In₅As₃Se₃ [Pmm2, No. 25]
functional: derived from HSE06, and from the study of doping limits (r²SCAN, against HSE06's band edges)
doping-limit window width: 0.95 eV